Simulation summary

According to RPBE, HfAu3 (Pmmn) (with the a axis shorter than b) (remark: not checked against measurements) has a λep of 0.381, a λtr along the a axis of 0.384, a transport electron-phonon coupling constant λtr along b of 0.422, a λtr,c of 0.400 and a logarithmic average phonon frequency ω_log of 8.56 meV.